Simulation summary

| Crystal | Symmetry | System | Method | Remark | Result |
|---|---|---|---|---|---|
| single interstitial Pt atom in a-Ta4N5 | - | relaxed from the largest voids, site-averaged | r2SCAN | this method missed its lab check; a learned potential made the glass; other atoms move most in some hops; an estimate, as the glass settled further at some sites; some hops end in hardly any well; single hops understate the barrier to diffusion | solution energy at the easiest hop's saddle (against bulk Pt) 1.97 eV |
| interstitial H near the interface of Al2O3 on Al0.25Ga0.75N(0001) | - | 0.9 Å into the Al0.25Ga0.75N from interface 2, the N face, (000-1), of Al0.25Ga0.75N against Al2O3, bonded to 1 N at charge +1, bonded to 2 Al at charge -1 | HSE06 | one site in one model; one charge is only metastable; the H stays a proton, with its electrons on the stack's own atoms; this method missed its lab check | transition level above valence band of Al0.25Ga0.75N (+1/0) 4.72 eV; transition level below conduction band of Al0.25Ga0.75N (+1/0) -1.01 eV; transition level above valence band of amorphous Al2O3 (+1/0) 5.75 eV; transition level below conduction band of amorphous Al2O3 (+1/0) -0.31 eV |
| hydroxylated hexagonal La2O3(0001), with 10.0 OH per nm² | - | Al atom (in CH3AlCl; bonded to C and Cl, and to 2 O of the surface) of the adsorbed product of the step O-H* + AlMe2Cl → O-AlMeCl* + CH4, coverage 0.83 per nm² | r2SCAN on r2SCAN+rVV10 geometries | one of several forms of this termination; the surface is metastable, as it has a lower form; the product may have lower forms | Bader charge of Al (ground state) 2.39 e |
| ZnO | - | As on the O site, spin magnetic moments of 0 and 1 μB in charge states +5 and +4, respectively, metastable in charge state +5 | HSE06 | it has rearranged away from the named sites; one charge is never the lowest (negative U); the same atoms are lower as another defect; an unsure charge correction; one vibration describes it poorly; from an extrapolated curve; such values missed their lab check | Huang Rhys factor (charge +4, from the geometry of charge +5) 92 |
| α-quartz SiO2(10-10) with 7.6 vicinal silanols per nm² | - | band of the Si-O stretch of OH bonded to Si (mixed with the motion of the slab's own bonds; the highest in wavenumber of 3 such; one mode per cell) at the reacting site after the step O-H* + HfCl4 → O-HfCl3* + HCl, 1.3 nm² cell | PBEsol | the product may have lower forms | mean length of the stretching bonds 1.609 Å |
| hydroxylated monoclinic HfO2(-111) slab carrying 2.3 bridging and 2.3 terminal OH groups per square nanometer | - | band of the bend of OH bonded to two Hf (the lower in wavenumber of 2 such; one mode per cell) at the reacting site before the step O-H* + GaEt3 → O-GaEt2* + C2H6, in-plane cell area of 1.3 nm² | PBEsol | such values missed their lab check in r2SCAN+rVV10 | harmonic wavenumber 1022 cm-1 |
| CHOH on Cl-precovered Mo(321) (7.2 Cl/nm²) | - | in-plane cell area 1.11 nm² | rev-vdW-DF2 | this method missed its lab check on clean surfaces | formation energy (against CH4(g), H2O(g) and H2(g)) 1.27 eV; change in adsorption energy from the clean surface (positive if weaker) 0.36 eV |
| heavily doped GaSb (F-43m) with 1.56% substitution of Sb by Ge ([Ge] = 2.7×10²⁰ cm⁻³) | - | periodically repeated neutral impurity, at the pure host's r2SCAN+rVV10 lattice constants, SOC not included | r2SCAN | not checked against measurements | Fermi level below the valence band edge 0.162 eV; Fermi level below the conduction band edge 0.649 eV |
| 4H-SiC | No. 186 | complex of O on the C site and a C-on-Si antisite, 4H polytype, charge +1, spin 1/2, on the hexagonal site of C and the quasi-cubic site of Si, about Cs symmetry, nucleus: O with 3 Si at 1.83 Å, part of the defect, 2.79 Å from the atom with the most spin | r2SCAN on HSE06 geometries | in a test radical the isotropic part was over 25% off the all-electron value | isotropic ¹⁷O hyperfine coupling a -35.2 MHz; axial ¹⁷O hyperfine coupling b (A∥ = a + 2b) -1.54 MHz |
| slab model of the monoclinic ZrO2 (001) surface (P21/c, free-standing, 6 cation layers) | - | 2×1 cell, bare, doped with 1 N for O and 1 F for O per 54 Å² cell, dopants in the middle layers | one-shot HSE06 on r2SCAN+rVV10 orbitals and geometries | not checked against measurements; the k-mesh can miss a band edge | ionisation energy (face with the higher vacuum level) 8.48 eV; ionisation energy (face with the lower vacuum level) 8.35 eV; electron affinity (face with the higher vacuum level) 3.47 eV; electron affinity (face with the lower vacuum level) 3.34 eV; calculated band gap (counting any surface states) 5.01 eV |
| amorphous Ga2O3 | - | reaction Ga-O + H2S → Ga-SH + H-O of one molecule with one Ga-O bond, at one 2.01 Å bond picked as typical, with the attacked Ga bonded to 6 O, and the leaving O to 3 Ga at angles of 107° and 131° to the bond | PBE0-D3(BJ) on r2SCAN+rVV10 geometries | barely checked against measurements; a learned potential made the glass; other bonds change too; probably about 0.2 eV too low, to judge by coupled cluster on molecules; the search is unsure in glasses with a metal | transition-state energy (relative to the free gas and the empty glass) 2.75 eV; activation barrier (from the molecule's lowest state beside the bond) 0.24 eV |
| Ge at the Σ11 (113)[1-10] symmetric tilt grain boundary in fcc Cu | - | one solute atom per 0.85 nm² | r2SCAN | only its sign was checked against measurements | Rice-Wang change in the work of separation per solute atom (negative if embrittling) (solute at its most stable site on either fracture surface) -0.80 eV; change in the work of separation per area (solute at its most stable site on either fracture surface) -0.15 J/m² |